In$_3$Zr$_7$N$_2$ in Cmmm by r²SCAN => elastic tensor component C$_{11}$ 237 GPa, elastic tensor component C$_{12}$ 86.1 GPa, elastic tensor component C$_{13}$ 106 GPa, elastic tensor component C$_{22}$ 177 GPa, elastic tensor component C$_{23}$ 77.4 GPa, elastic tensor component C$_{33}$ 242 GPa
La2IrIn in Cmcm by r²SCAN => elastic tensor component C$_{11}$ 86.9 GPa, elastic tensor component C$_{12}$ 41.2 GPa, elastic tensor component C$_{13}$ 40.5 GPa, elastic tensor component C$_{22}$ 82.7 GPa, elastic tensor component C$_{23}$ 37.7 GPa, elastic tensor component C$_{33}$ 93.1 GPa